First-principles data

- trigonal Li2SnF6 (P-31m, no. 162): r2SCAN+rVV10 formation energy per atom -3.03 eV per atom
- YBiO2Br2 (P21/m): DFT-PBEsol formation energy per atom -2.09 eV per atom
- cubic MoSCl (F-43m, no. 216): HSE06+D3 formation energy per atom -1.03 eV per atom
- cubic YPtSb (F-43m, no. 216): DFT (r2SCAN) formation energy per atom -1.36 eV per atom
- Ba2SiSe4 (P21/m): DFT (r2SCAN) formation energy per atom -1.71 eV per atom
- monoclinic Na7Lu8PdS16 (Cm, no. 8): DFT (r2SCAN) formation energy per atom -2.00 eV per atom
- PbTaSe2 (P-6m2): DFT-PBE formation energy per atom -0.66 eV per atom
- tetragonal LaLuAs (I4/mmm, no. 139): r2SCAN+rVV10 formation energy per atom -1.11 eV per atom
- orthorhombic WRh2 (Cmcm, no. 63): DFT (r2SCAN) formation energy per atom -0.21 eV per atom
- tetragonal ThCu2Sn2 (I4/mmm, no. 139), treated as non-magnetic: r2SCAN+rVV10 formation energy per atom -0.33 eV per atom
- orthorhombic LiAlSiO4 (I212121, no. 24): DFT (r2SCAN) formation energy per atom -2.98 eV per atom [experimental value: LiAlSiO4 (eucryptite): formation enthalpy -2123.3 kJ/mol (298.15 K)]
- hexagonal RbCu2Si (P63/mmc, no. 194): DFT (r2SCAN) formation energy per atom -0.06 eV per atom
- cubic SrNi4In (F-43m, no. 216): DFT-PBE formation energy per atom -0.07 eV per atom
- KCu4Sb2 (R-3m): DFT (r2SCAN) formation energy per atom -0.17 eV per atom
- hexagonal BaAuGe (P63/mmc, no. 194): DFT-PBE formation energy per atom -0.66 eV per atom
- tetragonal Mg2Ag (I4/mmm, no. 139): DFT (r2SCAN) formation energy per atom -0.15 eV per atom